Q: What does r2SCAN+U give for MnRbHP3O10 [No. 15]?
A: The average Rb Bader charge is 0.92 e, the average Mn Bader charge is 1.99 e, the average H Bader charge is 0.68 e, the average P Bader charge is 3.88 e and the average O Bader charge is -1.52 e.